First-principles data

According to r2SCAN+rVV10, monoclinic K$_{2}$CeBr$_{6}$ in C2/m has a mass density of 3.74 g/cc, a formation energy ΔE$_{cp}$ relative to the most competing phases of 15 meV/atom and an energy of cohesion of 3.56 eV/atom.